## V2W2Al (space group C2/m)
r²SCAN results
elastic constant C46: 19.2 GPa